Computed values

When the (11-20) surface of HgZnO2 (R-3m) (8.0 Å film) is calculated with DFT-LDA, the calculated smallest direct gap is 0.949 eV. We ran HISS on Na<sub>2</sub>ScO<sub>6</sub>I (#148) and found that its calculated smallest direct gap is 5.334 eV. When the (110) surface plane of Al<sub>2</sub>SiTe (#122) (14.7 Å film) is calculated with r2SCAN meta-GGA, the calculated smallest direct gap is 0.998 eV. We ran HSE06 hybrid DFT on the (100) surface of Ga4NPAs2 (I-42m) (5.3 Å film) and found that its calculated smallest direct gap is 0.901 eV. When a freestanding sheet of Sn<sub>2</sub>ZnO<sub>3</sub> (#59) (2 layers) is calculated with HISS, the calculated smallest direct gap is 2.559 eV. We ran HSE06 hybrid DFT on the (11-20) surface plane of InGa<sub>4</sub>N<sub>2</sub>As<sub>3</sub> (#160) (5.6 Å film) (remark: doubtful: the cell's symmetry or starting geometry may have kept it from a lower structure) and found that its calculated smallest direct gap is 1.306 eV. We ran HSE06 hybrid DFT on the (100) surface plane of Cs<sub>4</sub>TeHI (#107) (5.6 Å film) and found that its calculated smallest direct gap is 2.497 eV. We ran HSE12s on Hf<sub>2</sub>Ti<sub>2</sub>SnS<sub>10</sub> (#12) and found that its calculated smallest direct gap is 1.594 eV and its hole mass (harmonic mean over directions) is 0.750 m_e. When Ag2CuPS4 (I-4) is calculated with HSE06 hybrid DFT, the calculated smallest direct gap is 2.550 eV. We ran HSEsol on a freestanding sheet of SnInSbTe<sub>4</sub> (#160) (1 layer) and found that its calculated smallest direct gap is 1.052 eV. We ran HSE06 hybrid DFT on the (110) surface plane of KInSe (#63) (11.8 Å film) and found that its calculated smallest direct gap is 0.501 eV. When the (100) surface plane of LaTl<sub>5</sub>Te<sub>4</sub> (#12) (9.9 Å film) is calculated with HSE06 hybrid DFT, the calculated smallest direct gap is 1.902 eV. We ran HSE06 hybrid DFT on Cd<sub>3</sub>Hg<sub>2</sub>S<sub>2</sub>Te<sub>3</sub> (#8) and found that its calculated smallest direct gap is 0.610 eV. When BaCuBSe<sub>3</sub> (#12) is calculated with r²SCAN+D4+SOC, the calculated smallest direct gap is 1.199 eV. We ran GW (G0W0@r²SCAN) on the (001) surface plane of K<sub>2</sub>Pd<sub>3</sub>Te<sub>4</sub> (#69) (6.7 Å film) and found that its calculated smallest direct gap is 2.199 eV. When the (11-20) surface plane of Pb<sub>2</sub>CdSTe<sub>2</sub> (#164) (10.8 Å film) is calculated with r²SCAN+SOC, the calculated smallest direct gap is 0.931 eV. We ran HSE06 hybrid DFT on the (11-20) surface of CaSb (R3m) (4.8 Å film) and found that its calculated smallest direct gap is 0.952 eV. We ran r²SCAN+D3(BJ) on SnPtS2Se2 (C2/m) and found that its calculated smallest direct gap is 1.349 eV. We ran HSE06 hybrid DFT on the (110) surface of Cs2SiH6 (Fm-3m) (5.9 Å film) and found that its calculated smallest direct gap is 3.256 eV. When the (100) surface plane of InGa<sub>4</sub>PAs<sub>4</sub> (#44) (8.1 Å film) is calculated with HSE06 hybrid DFT, the calculated smallest direct gap is 1.836 eV. When the (100) surface plane of SrSiAs<sub>2</sub>O<sub>8</sub> (#12) (3.9 Å film) is calculated with r²SCAN+D4, the calculated smallest direct gap is 0.648 eV. When Ca<sub>4</sub>PBr<sub>5</sub> (#12) is calculated with HSE06 hybrid DFT, the calculated smallest direct gap is 3.022 eV and the hole mass (harmonic mean over directions) is 0.870 m_e. We ran HSE06 hybrid DFT on AgCd<sub>2</sub>AlO<sub>4</sub> (#121) and found that its calculated smallest direct gap is 1.778 eV. When Rb<sub>2</sub>CdZn<sub>2</sub>S<sub>4</sub> (#12) is calculated with HSE06 hybrid DFT, the calculated smallest direct gap is 2.849 eV.